Computed values

crystal	space group	system	functional	cell volume per atom [Å³ per atom]
In3Ga2P5	R3m	-0.75% uniaxial strain along [11-20]	PET-OMat-S (machine-learned potential)	24.1
Nb₃ReS₄Se₄	No. 156	-	PBE+D3(BJ)	19.5